| compound | space group | case | method | remark | in-plane migration barrier, (001) plane [eV] | peak energy of the highest impurity–vacancy exchange step, measured from the most strongly bound impurity–vacancy pair [eV] |
|---|---|---|---|---|---|---|
| Ti3SiC2 | #194 | vacancy-mediated migration of gallium, Si-site substitutional–vacancy pair, vacancy also on the Si site | PBEsol on r2SCAN geometries | not checked against measurements; activation energies built on it missed their lab check | 0.90 | 0.90 |